Task: estimate the r2SCAN+rVV10 result for the reaction Si-H* + RuCp2 → Si-Ru(C5H5)* + CpH (RuCp2 = bis(cyclopentadienyl)ruthenium) on β-phase Si3N4 (0001) facet with areal densities [Si-H] = 6.0 nm⁻² and [NH] = 6.0 nm⁻² (1.50 nm² cell) (remark: this method missed its lab check on barriers; a lower path may exist).
Answer: activation energy from the adsorbed state 2.62 eV and transition-state energy relative to the separated reactants 1.99 eV

Q: What does r2SCAN+rVV10 give for the reaction Hf(NMe2)4 → C8H23HfN4* + H* (by C-H scission; Hf(NMe2)4 = tetrakis(dimethylamido)hafnium) at a full inhibitor layer of (dimethylamino)trimethylsilane (bound by SiMe3(NMe2) → SiC5H14N* + ½ H2; 2.2 per nm²) on clean Ru(10-10) surface (0.92 nm² cell) (remark: not checked against measurements; crowded by its periodic images; its electronic state is in doubt; r2SCAN+rVV10's magnetism here may be an artefact)?
A: The activation energy from the adsorbed state is 0.80 eV.

Q: What does r2SCAN+rVV10 give for the reaction CCTBA → Co2(CO)5(C6H10)* + CO* (CCTBA = dicobalt hexacarbonyl tert-butylacetylene) at a full inhibitor layer of butanethiol (bound by BuSH → C4H9S* + ½ H2; 5.6 per nm²), less one molecule per cell, on clean TiN(100) (1.78 nm² cell) (remark: not checked against measurements; from a constrained structure, not a true saddle; its electronic state is in doubt; the reference layer relaxed to a lower form)?
A: The activation energy from the adsorbed state is 4.88 eV.

Task: estimate the rev-vdW-DF2//r2SCAN+rVV10 result for the reaction Ru(dmpd)* + H2 → RuH(dmpd)* + H* (with that H on an atom that held the fragment) on amorphous MoO3 with 4.1 OH per nm² (a model of molybdenum's native oxide), carrying the product of O-H* + Ru(dmpd)2 → O-Ru(dmpd)* + Hdmpd (1.46 nm² cell) (remark: not checked against measurements; from a constrained structure, not a true saddle; one patch of a glass that a learned potential made; the precursor's own reaction is doubtful).
Answer: activation energy from the adsorbed state 1.01 eV and transition-state energy relative to the separated reactants 0.88 eV

Q: What does optB88-vdW//r2SCAN+rVV10 give for the reaction C3H4F3S* → C3H3F3 + SH* at a full inhibitor layer of CF3C2H4SH (bound by CF3C2H4SH → C3H4SF3* + ½ H2; 6.1 per nm²) on bare W(110) (1.48 nm² cell) (remark: r2SCAN+rVV10 missed its lab check on layers' densities and losses; a lower path may exist; from a constrained structure, not a true saddle; the products lie above the transition state; the saddle may be that of another motion)?
A: The Ea is 1.21 eV.

Q: What does ωB97M-V//r2SCAN+rVV10 give for the reaction Ru(C5H5)(CO)2* + H2 → RuH(C5H5)(CO)2* + H* (with that H on an atom that held the fragment, and then RuC7H6O2 leaves to the gas) on a-Ta2O5 (4.7 OH nm⁻²) holding the O-Ru(C5H5)(CO)2* left by the reaction of dicarbonyl(cyclopentadienyl)ethylruthenium with O-H*, which releases C2H6 (1.27 nm² cell) (remark: not checked against measurements; one patch of a glass that a learned potential made; the slab has a lower form)?
A: The activation energy from the adsorbed state is 1.27 eV, the transition-state energy relative to the separated reactants is 1.17 eV, the reaction energy with the products still adsorbed, referenced to the separated reactants is -0.53 eV, the overall reaction energy, separated reactants to separated products is 0.53 eV and the E_des of the gaseous product is 1.06 eV.

Task: estimate the optB88-vdW//r2SCAN+rVV10 result for the reaction C5H13O2Si* + H2O → C5H14O3Si + H* at a full inhibitor layer of trimethoxy(propyl)silane (bound by Si(nPr)(OMe)3 → SiC5H13O2* + CH3O*; 1.3 per nm²) on clean C54-TiSi2(001) surface (1.57 nm² cell) (remark: r2SCAN+rVV10 missed its lab check on layers' densities and losses; a higher saddle may lie on the way; other bonds change too; the slab has a lower form).
Answer: activation energy from the adsorbed state 1.00 eV and transition-state energy relative to the separated reactants 0.14 eV

Q: What does r2SCAN+rVV10 give for the reaction MoO2(acac)* + H2 → MoHO2* + Hacac on amorphous WO3 with 4.1 OH per nm² (a model of tungsten's native oxide), carrying the product of MoO2(acac)2 → MoO2(acac)* + acac* (1.46 nm² cell) (remark: not checked against measurements; one patch of a glass that a learned potential made; the precursor's own reaction is doubtful)?
A: The activation energy from the adsorbed state is 1.13 eV, the transition-state energy relative to the separated reactants is 1.06 eV and the reaction energy with the products still adsorbed, referenced to the separated reactants is 0.94 eV.

Q: What does RPBE//r2SCAN+rVV10 give for the reaction Mo(cht)(CO)3 → Mo(cht)(CO)2* + CO* (Mo(cht)(CO)3 = tricarbonyl(cycloheptatriene)molybdenum) on bare cubic TaN(100), distorted (1.54 nm² cell) (remark: r2SCAN+rVV10 missed its lab check on barriers; a structure isn't fully relaxed; its electronic state is in doubt; the adsorbed molecule has a nearly broken bond; the ideal slab's distortion is peculiar to this cell)?
A: The activation energy from the adsorbed state is 2.15 eV.

Q: What does rev-vdW-DF2//r2SCAN+rVV10 give for the reaction Si-H* + HfCp(NMe2)3 → Si-NMe2* + HfH(C5H5)(NMe2)2 (HfCp(NMe2)3 = (cyclopentadienyl)tris(dimethylamido)hafnium) on H-terminated Si0.5Ge0.5(100)-(2×1) (one H per dimer atom) (1.22 nm² cell) (remark: r2SCAN+rVV10 missed its lab check on barriers; one random arrangement of the alloy)?
A: The activation energy from the adsorbed state is 0.90 eV and the transition-state energy relative to the separated reactants is 0.28 eV.

Q: What does r2SCAN+rVV10 give for the reaction Mo(NtBu)2(NMe2)2 → Mo(NtBu)2(NMe2)* + NMe2* (Mo(NtBu)2(NMe2)2 = bis(tert-butylimido)bis(dimethylamido)molybdenum) on bare Co(0001) (1.47 nm² cell) (remark: this method missed its lab check on barriers; from a constrained structure, not a true saddle)?
A: The activation energy from the adsorbed state is 0.22 eV and the transition-state energy relative to the separated reactants is -2.61 eV.

Q: What does RPBE//r2SCAN+rVV10 give for the reaction TiI4 → TiI3* + I* on clean Cu(111) surface (0.88 nm² cell) (remark: r2SCAN+rVV10 missed its lab check on barriers)?
A: The activation energy from the adsorbed state is 0.13 eV and the transition-state energy relative to the separated reactants is 0.02 eV.

Q: What does HSE06-D3(BJ)//r2SCAN+rVV10 give for the reaction Si-H* + Mo(NtBu)2(NMe2)2 → Si-NMe2* + MoH(NtBu)2(NMe2) (Mo(NtBu)2(NMe2)2 = bis(tert-butylimido)bis(dimethylamido)molybdenum) on H-terminated Si(100)-(2×1), one H per surface dimer atom (2.36 nm² cell) (remark: r2SCAN+rVV10 missed its lab check on barriers; a lower path may exist)?
A: The activation energy from the adsorbed state is 0.84 eV and the transition-state energy relative to the separated reactants is 0.00 eV.

Task: estimate the ωB97M-V//r2SCAN+rVV10 result for the reaction Co(C5H5)* + H2 → CoH* + CpH on methylated amorphous SiO2 (a model of SiOCH), with 2.8 Si-CH3 and 1.4 OH per nm², carrying the product of O-H* + CoCp2 → O-Co(C5H5)* + CpH (1.45 nm² cell) (remark: not checked against measurements; a spin crossing wasn't calculated; one patch of a glass that a learned potential made; the precursor's own reaction is doubtful; the slab may have a lower form).
Answer: activation energy from the adsorbed state 0.99 eV and transition-state energy relative to the separated reactants 1.20 eV

Task: estimate the HSE06-D3(BJ)//r2SCAN+rVV10 result for the reaction Ru(EtCp)* + H2 → RuH* + EtCpH on amorphous Al2O3 with 7.2 OH per nm², carrying the product of O-H* + Ru(EtCp)(NC4H4) → O-Ru(EtCp)* + pyrrole (1.11 nm² cell) (remark: not checked against measurements; from a constrained structure, not a true saddle; one patch of a glass that a learned potential made; the precursor's own reaction is doubtful; the reference surface relaxed to a lower form; the slab has a lower form).
Answer: activation energy from the adsorbed state 0.90 eV and transition-state energy relative to the separated reactants 0.62 eV

Q: What does r2SCAN+rVV10 give for the reaction O-H* + MoF6 → O-MoF5* + HF (with that O pulled off the surface in the product's settled form) on hydroxylated (0001) surface of wurtzite ZnO with 5.6 bridging OH groups per nm² (1.08 nm² cell) (remark: this method missed its lab check on barriers; includes a rearrangement of the surface; the polar slab has an unscreened field; the saddle may be that of another motion)?
A: The activation energy from the adsorbed state is 1.05 eV.